Computed values

Measurements on LiYF4 (I41/a) find a band gap of 10.48 eV. At the CAM-B3LYP level, LiYF4 (P4/mmm) shows a calculated band gap of 12.53 eV.